BEEF-vdW gives Hf2ZrS3Se3 [Cm] a calculated band gap of 0.65 eV. r2SCAN+SOC predicts that the (1 0 0) TiPtPdAu surface [I-4m2] (7.9 Å thin film) has a calculated band gap of 0.00 eV. PBEsol predicts that Y3Ru2Ge4 [C2/m] has a calculated band gap of 0.00 eV. r2SCAN predicts that the (001) surface of PaCl4 [I41/amd] (11.2 Å film) has a calculated band gap of 0.24 eV. HISS+SOC gives BaRh2Zn [R-3m] a calculated band gap of 0.00 eV. HSE12s predicts that the (010) surface of PdAg4Sn [C2/m] (6.4 Å film) has a calculated band gap of 0.00 eV. HSE12 predicts that Rh3Sn [Fmmm] has a calculated band gap of 0.00 eV. PBEsol gives Cs2Tl3Cl5 [C2/m] a calculated band gap of 2.87 eV. r2SCAN+rVV10 predicts that a two-dimensional (2D) nanosheet of RhMn3Te8 [R-3m] (N = 2 layers) has a calculated band gap of 0.00 eV. optB86b-vdW predicts that the (0 1 0) IrNiGe2 surface [Pmc2_1] (11.9 Å thin film) has a calculated band gap of 0.00 eV. SOGGA gives the (1 0 0) ErCu2Si2 surface [I4/mmm] (3.9 Å thin film) a calculated band gap of 0.00 eV. HISS gives Nb8Co [I4/mmm] a calculated band gap of 0.00 eV. HSE06 gives the (1 0 0) Ba2TbNbO6 surface [I4/m] (11.9 Å thin film) a calculated band gap of 3.81 eV. r2SCAN+D3(BJ) gives the (1 0 0) SrAg2GaS4 surface [I-42m] (10.1 Å thin film) a calculated band gap of 0.00 eV. HSE06 gives the (001) surface of ZrTiN [C2/m] (19.7 Å film) a calculated band gap of 0.00 eV. r2SCAN+SOC predicts that TiV4Mo [Cmmm] has a calculated band gap of 0.00 eV.